Relaxed structures from a DFT study of Zn on Ga's site at the perfect basal screw dislocation in GaN (P63mc)

They can include metastable forms and reference structures, such as a clean host or a free molecule. Learned potentials proposed many of the starting structures, and made any amorphous part.

The defect in the perfect supercell (Ga287N288Zn, charge +2, net moment 1 μB), relaxed in r2SCAN:
576
Lattice="16.5425 -15.5511 0 16.5425 15.5511 0 0 0 12.7345" pbc="T T T"
Ga 14.707 -12.961 0
N 12.865 -8.418 -0.001
N 23.895 -8.419 0
Ga 9.19 -7.781 0.001
Ga 14.703 -7.777 -0.001
Ga 20.218 -7.78 -0.001
N 9.19 -5.827 0
N 14.703 -5.825 -0.001
N 20.219 -5.827 -0.001
N 25.734 -5.827 0
Ga 7.351 -5.19 0
Ga 23.895 -5.188 -0.001
N 7.351 -3.237 0.001
N 12.866 -3.235 0
N 18.381 -3.235 -0.001
N 23.896 -3.235 0
N 29.41 -3.236 0.001
Ga 3.683 -2.594 0.004
Ga 9.19 -2.598 0.001
Ga 14.704 -2.597 0
Ga 20.219 -2.597 0
Ga 25.734 -2.597 0.001
N 3.732 -0.672 -0.001
N 9.189 -0.644 0
N 14.704 -0.644 0
N 20.219 -0.644 0
N 25.733 -0.644 0
N 31.247 -0.644 -0.001
Zn 1.841 0.009 0.006
Ga 7.349 -0.006 -0.001
Ga 12.866 -0.005 -0.001
Ga 18.38 -0.005 -0.001
Ga 23.895 -0.005 -0.001
Ga 29.41 -0.003 -0.001
N 7.351 1.947 -0.001
N 12.865 1.948 0
N 18.381 1.947 0.001
N 23.896 1.948 0
N 29.409 1.949 -0.001
Ga 9.19 2.587 0
Ga 14.704 2.587 0.001
Ga 20.219 2.585 0.001
Ga 25.733 2.588 0
N 9.189 4.54 0
N 14.704 4.539 0.001
N 20.219 4.538 0.001
N 25.733 4.54 -0.001
Ga 12.866 5.178 0
Ga 18.381 5.176 0
Ga 23.895 5.178 0
N 12.866 7.131 0.001
N 18.381 7.128 0.002
N 23.895 7.13 0.001
Ga 9.191 7.771 0.001
Ga 14.705 7.767 0.002
Ga 20.219 7.766 0.002
N 14.705 9.72 0.001
N 20.22 9.719 0.001
Ga 12.868 10.361 0
Ga 18.382 10.36 0.002
N 18.383 12.311 0.003
Ga 14.708 12.954 0.003
N 15.622 -13.602 1.591
Ga 17.464 -12.961 1.583
N 11.947 -11.01 1.59
N 17.457 -11.002 1.594
Ga 15.622 -10.368 1.59
Ga 21.137 -10.37 1.59
N 10.109 -8.419 1.592
N 15.621 -8.416 1.59
N 21.138 -8.417 1.591
Ga 11.947 -7.779 1.592
Ga 17.461 -7.78 1.59
Ga 22.976 -7.779 1.592
N 6.435 -5.831 1.592
N 11.947 -5.827 1.591
N 17.461 -5.827 1.59
N 22.976 -5.826 1.591
Ga 10.109 -5.189 1.591
Ga 15.623 -5.188 1.59
Ga 21.138 -5.188 1.59
Ga 26.652 -5.189 1.591
N 4.598 -3.246 1.598
N 10.109 -3.236 1.592
N 15.623 -3.235 1.591
N 21.138 -3.235 1.591
N 26.653 -3.235 1.592
Ga 6.432 -2.598 1.594
Ga 11.947 -2.597 1.592
Ga 17.462 -2.597 1.592
Ga 22.976 -2.597 1.592
Ga 28.491 -2.597 1.593
N 0.892 -0.669 1.641
N 6.44 -0.646 1.597
N 11.946 -0.644 1.591
N 17.461 -0.644 1.592
N 22.977 -0.644 1.592
N 28.49 -0.643 1.591
Ga 4.591 -0.008 1.587
Ga 10.108 -0.004 1.591
Ga 15.623 -0.005 1.591
Ga 21.138 -0.005 1.591
Ga 26.651 -0.004 1.591
Ga 32.175 -0.005 1.591
N 4.594 1.946 1.59
N 10.108 1.948 1.592
N 15.623 1.947 1.592
N 21.138 1.947 1.592
N 26.653 1.948 1.592
Ga 6.431 2.587 1.591
Ga 11.947 2.587 1.592
Ga 17.462 2.586 1.593
Ga 22.976 2.586 1.592
Ga 28.49 2.589 1.592
N 6.433 4.54 1.591
N 11.947 4.54 1.592
N 17.461 4.538 1.593
N 22.977 4.539 1.592
Ga 10.109 5.179 1.591
Ga 15.623 5.177 1.592
Ga 21.138 5.176 1.592
Ga 26.651 5.18 1.591
N 10.109 7.132 1.592
N 15.624 7.13 1.594
N 21.139 7.129 1.593
Ga 11.948 7.77 1.593
Ga 17.463 7.766 1.594
Ga 22.977 7.768 1.593
N 11.948 9.724 1.592
N 17.462 9.719 1.594
Ga 15.624 10.358 1.592
Ga 21.138 10.356 1.594
N 15.622 12.308 1.593
Ga 17.463 12.959 1.6
N 18.379 -13.604 3.181
Ga 14.705 -12.962 3.183
N 14.703 -11.01 3.182
N 20.218 -11.011 3.182
Ga 12.865 -10.37 3.182
Ga 18.38 -10.369 3.181
N 12.866 -8.418 3.183
N 18.381 -8.416 3.183
N 23.895 -8.419 3.183
Ga 9.19 -7.781 3.184
Ga 14.704 -7.778 3.183
Ga 20.219 -7.778 3.183
N 9.19 -5.828 3.184
N 14.704 -5.826 3.183
N 20.219 -5.826 3.183
N 25.734 -5.827 3.184
Ga 7.352 -5.191 3.184
Ga 12.866 -5.188 3.182
Ga 18.38 -5.188 3.182
Ga 23.895 -5.188 3.183
N 7.353 -3.237 3.185
N 12.866 -3.235 3.183
N 18.381 -3.235 3.183
N 23.896 -3.235 3.184
N 29.41 -3.236 3.185
Ga 3.677 -2.601 3.186
Ga 9.191 -2.598 3.184
Ga 14.704 -2.597 3.184
Ga 20.219 -2.597 3.184
Ga 25.734 -2.597 3.185
N 3.677 -0.647 3.185
N 9.191 -0.644 3.184
N 14.704 -0.644 3.183
N 20.219 -0.644 3.184
N 25.734 -0.644 3.184
N 31.24 -0.644 3.187
Ga 1.835 -0.007 3.178
Ga 7.354 -0.004 3.186
Ga 12.866 -0.004 3.183
Ga 18.38 -0.005 3.183
Ga 23.895 -0.005 3.183
Ga 29.406 -0.002 3.183
N 7.351 1.948 3.184
N 12.865 1.948 3.184
N 18.381 1.947 3.184
N 23.896 1.948 3.184
N 29.408 1.949 3.183
Ga 3.674 2.587 3.18
Ga 9.19 2.588 3.184
Ga 14.704 2.587 3.184
Ga 20.219 2.586 3.185
Ga 25.733 2.588 3.184
N 9.19 4.54 3.183
N 14.704 4.539 3.184
N 20.219 4.538 3.184
N 25.733 4.54 3.183
Ga 7.352 5.18 3.182
Ga 12.866 5.179 3.183
Ga 18.381 5.176 3.184
Ga 23.895 5.178 3.183
N 12.866 7.131 3.185
N 18.381 7.129 3.186
N 23.895 7.13 3.185
Ga 9.191 7.771 3.184
Ga 14.705 7.769 3.186
Ga 20.22 7.766 3.186
N 14.705 9.722 3.186
N 20.22 9.717 3.186
Ga 12.867 10.362 3.184
Ga 18.382 10.356 3.186
N 18.384 12.305 3.189
Ga 14.707 12.955 3.184
N 15.624 -13.603 4.774
Ga 17.461 -12.962 4.772
N 11.947 -11.01 4.774
N 17.461 -11.01 4.773
Ga 15.623 -10.37 4.772
Ga 21.137 -10.371 4.773
N 10.109 -8.419 4.776
N 15.623 -8.418 4.774
N 21.138 -8.418 4.774
Ga 11.947 -7.78 4.776
Ga 17.461 -7.778 4.775
Ga 22.976 -7.78 4.775
N 6.434 -5.829 4.776
N 11.947 -5.827 4.775
N 17.461 -5.826 4.774
N 22.976 -5.827 4.775
Ga 10.109 -5.189 4.775
Ga 15.623 -5.188 4.774
Ga 21.138 -5.188 4.774
Ga 26.652 -5.189 4.775
N 4.596 -3.238 4.778
N 10.109 -3.236 4.776
N 15.623 -3.235 4.775
N 21.139 -3.235 4.775
N 26.653 -3.235 4.776
Ga 6.434 -2.598 4.777
Ga 11.947 -2.597 4.776
Ga 17.462 -2.597 4.775
Ga 22.977 -2.597 4.776
Ga 28.491 -2.597 4.777
N 0.92 -0.645 4.783
N 6.434 -0.645 4.776
N 11.947 -0.644 4.775
N 17.461 -0.644 4.775
N 22.977 -0.644 4.775
N 28.49 -0.644 4.776
Ga 4.596 -0.005 4.774
Ga 10.11 -0.004 4.776
Ga 15.623 -0.005 4.775
Ga 21.138 -0.005 4.775
Ga 26.651 -0.004 4.775
Ga 32.168 -0.005 4.773
N 4.594 1.948 4.774
N 10.108 1.948 4.776
N 15.623 1.948 4.776
N 21.138 1.947 4.776
N 26.652 1.948 4.775
Ga 6.432 2.589 4.775
Ga 11.947 2.588 4.776
Ga 17.462 2.586 4.776
Ga 22.976 2.587 4.776
Ga 28.49 2.589 4.776
N 6.433 4.54 4.774
N 11.947 4.54 4.776
N 17.461 4.538 4.777
N 22.976 4.539 4.776
Ga 10.109 5.18 4.775
Ga 15.623 5.178 4.776
Ga 21.138 5.177 4.776
Ga 26.651 5.18 4.774
N 10.11 7.132 4.776
N 15.623 7.13 4.777
N 21.139 7.129 4.778
Ga 11.948 7.771 4.777
Ga 17.462 7.768 4.778
Ga 22.976 7.769 4.777
N 11.948 9.724 4.776
N 17.462 9.72 4.778
Ga 15.625 10.361 4.776
Ga 21.138 10.359 4.776
N 15.625 12.315 4.776
Ga 17.464 12.953 4.777
N 18.381 -13.601 6.365
Ga 14.705 -12.962 6.366
N 14.704 -11.01 6.365
N 20.218 -11.01 6.365
Ga 12.866 -10.37 6.365
Ga 18.38 -10.37 6.364
N 12.866 -8.418 6.367
N 18.38 -8.418 6.365
N 23.895 -8.418 6.367
Ga 9.19 -7.78 6.368
Ga 14.704 -7.779 6.366
Ga 20.219 -7.779 6.366
N 9.19 -5.827 6.367
N 14.704 -5.826 6.366
N 20.219 -5.826 6.366
N 25.734 -5.827 6.367
Ga 7.352 -5.19 6.367
Ga 12.866 -5.188 6.366
Ga 18.381 -5.187 6.365
Ga 23.895 -5.188 6.366
N 7.352 -3.236 6.368
N 12.866 -3.235 6.367
N 18.381 -3.235 6.367
N 23.896 -3.235 6.367
N 29.411 -3.235 6.368
Ga 3.677 -2.598 6.369
Ga 9.191 -2.597 6.368
Ga 14.704 -2.596 6.367
Ga 20.219 -2.596 6.367
Ga 25.734 -2.597 6.368
N 3.678 -0.644 6.367
N 9.19 -0.644 6.367
N 14.704 -0.643 6.367
N 20.219 -0.644 6.367
N 25.734 -0.644 6.367
N 31.247 -0.644 6.367
Ga 1.842 -0.001 6.366
Ga 7.352 -0.004 6.367
Ga 12.866 -0.004 6.367
Ga 18.38 -0.005 6.367
Ga 23.894 -0.005 6.367
Ga 29.409 -0.003 6.366
N 7.351 1.948 6.367
N 12.865 1.948 6.368
N 18.381 1.947 6.368
N 23.896 1.948 6.367
N 29.409 1.949 6.367
Ga 3.676 2.59 6.366
Ga 9.19 2.589 6.367
Ga 14.704 2.587 6.368
Ga 20.219 2.586 6.368
Ga 25.733 2.588 6.368
N 9.19 4.54 6.367
N 14.704 4.539 6.368
N 20.219 4.538 6.368
N 25.733 4.54 6.367
Ga 7.352 5.18 6.366
Ga 12.866 5.179 6.367
Ga 18.381 5.177 6.368
Ga 23.894 5.178 6.367
N 12.867 7.132 6.368
N 18.381 7.13 6.369
N 23.895 7.131 6.368
Ga 9.191 7.771 6.368
Ga 14.705 7.77 6.369
Ga 20.219 7.768 6.369
N 14.705 9.724 6.369
N 20.219 9.722 6.369
Ga 12.867 10.362 6.367
Ga 18.381 10.36 6.369
N 18.382 12.314 6.37
Ga 14.707 12.954 6.369
N 15.623 -13.602 7.958
Ga 17.461 -12.96 7.958
N 11.947 -11.01 7.957
N 17.461 -11.009 7.955
Ga 15.623 -10.369 7.956
Ga 21.137 -10.37 7.957
N 10.109 -8.419 7.959
N 15.623 -8.417 7.957
N 21.138 -8.418 7.958
Ga 11.947 -7.779 7.959
Ga 17.461 -7.777 7.957
Ga 22.976 -7.779 7.959
N 6.433 -5.828 7.96
N 11.947 -5.826 7.958
N 17.461 -5.825 7.957
N 22.976 -5.826 7.958
Ga 10.109 -5.189 7.958
Ga 15.623 -5.187 7.957
Ga 21.138 -5.188 7.957
Ga 26.653 -5.188 7.959
N 4.596 -3.237 7.96
N 10.109 -3.235 7.959
N 15.623 -3.234 7.958
N 21.139 -3.235 7.959
N 26.653 -3.235 7.96
Ga 6.434 -2.598 7.96
Ga 11.947 -2.597 7.959
Ga 17.462 -2.597 7.959
Ga 22.977 -2.597 7.96
Ga 28.492 -2.597 7.96
N 0.92 -0.644 7.952
N 6.433 -0.644 7.958
N 11.947 -0.644 7.959
N 17.461 -0.644 7.959
N 22.977 -0.644 7.959
N 28.49 -0.643 7.958
Ga 4.596 -0.004 7.959
Ga 10.109 -0.004 7.958
Ga 15.623 -0.005 7.959
Ga 21.138 -0.005 7.958
Ga 26.651 -0.003 7.958
Ga 32.167 -0.004 7.959
N 4.595 1.949 7.958
N 10.108 1.948 7.959
N 15.623 1.948 7.96
N 21.138 1.947 7.96
N 26.652 1.948 7.959
Ga 6.433 2.589 7.959
Ga 11.947 2.588 7.96
Ga 17.462 2.586 7.96
Ga 22.976 2.587 7.96
Ga 28.49 2.59 7.958
N 6.433 4.541 7.958
N 11.947 4.54 7.959
N 17.461 4.539 7.96
N 22.976 4.539 7.959
Ga 10.109 5.18 7.958
Ga 15.623 5.178 7.959
Ga 21.138 5.177 7.959
Ga 26.651 5.18 7.958
N 10.11 7.133 7.959
N 15.624 7.131 7.96
N 21.138 7.13 7.96
Ga 11.948 7.771 7.96
Ga 17.462 7.768 7.961
Ga 22.976 7.769 7.96
N 11.948 9.724 7.96
N 17.462 9.722 7.961
Ga 15.625 10.362 7.96
Ga 21.138 10.36 7.96
N 15.625 12.316 7.961
Ga 17.464 12.954 7.963
N 18.38 -13.6 9.547
Ga 14.704 -12.961 9.55
N 14.702 -11.009 9.547
N 20.218 -11.009 9.549
Ga 12.865 -10.37 9.548
Ga 18.379 -10.366 9.546
N 12.866 -8.418 9.55
N 18.381 -8.414 9.547
Ga 14.703 -7.777 9.55
Ga 20.219 -7.777 9.55
N 14.704 -5.825 9.549
N 20.219 -5.825 9.55
Ga 12.865 -5.188 9.549
Ga 18.38 -5.188 9.549
Ga 23.895 -5.188 9.55
N 3.676 -0.645 9.55
N 31.24 -0.643 9.546
Ga 7.353 -0.003 9.547
N 7.352 1.949 9.55
Ga 7.352 5.18 9.549
N 23.895 -8.418 9.55
Ga 9.19 -7.78 9.551
N 9.19 -5.827 9.55
N 25.734 -5.827 9.551
Ga 7.352 -5.19 9.551
N 7.352 -3.237 9.551
N 12.866 -3.235 9.551
N 18.381 -3.235 9.55
N 23.896 -3.235 9.551
N 29.411 -3.235 9.552
Ga 3.677 -2.598 9.554
Ga 9.19 -2.597 9.552
Ga 14.704 -2.596 9.551
Ga 20.219 -2.597 9.551
Ga 25.734 -2.597 9.552
N 9.191 -0.644 9.55
N 14.704 -0.643 9.551
N 20.219 -0.644 9.551
N 25.734 -0.643 9.551
Ga 1.836 -0.001 9.554
Ga 12.866 -0.004 9.55
Ga 18.38 -0.005 9.55
Ga 23.895 -0.005 9.55
Ga 29.405 -0.001 9.55
N 12.865 1.948 9.551
N 18.381 1.947 9.551
N 23.896 1.948 9.551
N 29.408 1.95 9.55
Ga 3.675 2.589 9.552
Ga 9.191 2.589 9.551
Ga 14.704 2.587 9.552
Ga 20.219 2.586 9.552
Ga 25.733 2.588 9.551
N 9.19 4.54 9.55
N 14.704 4.539 9.551
N 20.219 4.539 9.551
N 25.733 4.54 9.55
Ga 12.866 5.179 9.551
Ga 18.381 5.176 9.551
Ga 23.895 5.178 9.55
N 12.867 7.132 9.552
N 18.381 7.13 9.553
N 23.895 7.131 9.551
Ga 9.191 7.771 9.552
Ga 14.705 7.769 9.553
Ga 20.219 7.766 9.553
N 14.705 9.723 9.552
N 20.219 9.719 9.551
Ga 12.868 10.362 9.552
Ga 18.382 10.358 9.553
N 18.383 12.309 9.551
Ga 14.707 12.955 9.554
N 15.621 -13.6 11.14
Ga 17.464 -12.954 11.147
N 11.947 -11.01 11.141
N 17.456 -10.997 11.132
Ga 15.621 -10.366 11.138
Ga 21.137 -10.369 11.14
N 10.109 -8.419 11.143
N 15.621 -8.414 11.141
N 21.138 -8.416 11.14
Ga 11.947 -7.779 11.142
Ga 17.461 -7.78 11.142
Ga 22.976 -7.779 11.143
N 6.434 -5.83 11.143
N 11.947 -5.826 11.142
N 17.461 -5.826 11.141
N 22.976 -5.826 11.142
Ga 10.109 -5.189 11.142
Ga 15.623 -5.188 11.141
Ga 21.138 -5.188 11.141
Ga 26.652 -5.189 11.142
N 4.597 -3.245 11.141
N 10.108 -3.235 11.143
N 15.623 -3.235 11.142
N 21.138 -3.235 11.142
N 26.653 -3.235 11.143
Ga 6.432 -2.597 11.144
Ga 11.947 -2.597 11.143
Ga 17.462 -2.597 11.143
Ga 22.976 -2.597 11.143
Ga 28.491 -2.596 11.144
N 0.89 -0.664 11.09
N 6.439 -0.645 11.138
N 11.946 -0.643 11.143
N 17.461 -0.644 11.142
N 22.977 -0.644 11.143
N 28.49 -0.643 11.143
Ga 4.59 -0.006 11.149
Ga 10.108 -0.004 11.142
Ga 15.623 -0.005 11.142
Ga 21.138 -0.005 11.142
Ga 26.651 -0.004 11.143
Ga 32.171 -0.001 11.143
N 4.595 1.948 11.141
N 10.108 1.948 11.143
N 15.623 1.948 11.143
N 21.138 1.947 11.143
N 26.652 1.948 11.143
Ga 6.432 2.588 11.143
Ga 11.947 2.587 11.143
Ga 17.462 2.586 11.143
Ga 22.976 2.586 11.143
Ga 28.49 2.59 11.143
N 6.433 4.54 11.141
N 11.947 4.54 11.143
N 17.461 4.538 11.143
N 22.976 4.539 11.143
Ga 10.109 5.18 11.142
Ga 15.623 5.177 11.143
Ga 21.138 5.176 11.143
Ga 26.651 5.18 11.142
N 10.11 7.132 11.143
N 15.624 7.13 11.144
N 21.139 7.129 11.144
Ga 11.948 7.77 11.144
Ga 17.463 7.767 11.145
Ga 22.976 7.768 11.144
N 11.948 9.724 11.143
N 17.463 9.72 11.145
Ga 15.625 10.359 11.144
Ga 21.138 10.357 11.143
N 15.623 12.311 11.145
Ga 17.465 12.96 11.147
N 18.375 -13.542 12.728
N 14.704 -11.008 12.732
N 20.223 -11.003 12.732
Ga 12.866 -10.37 12.732
Ga 18.379 -10.376 12.73
N 18.38 -8.419 12.733
Ga 12.865 -5.188 12.733
Ga 18.38 -5.188 12.732
Ga 3.667 2.589 12.733
Ga 7.351 5.18 12.733
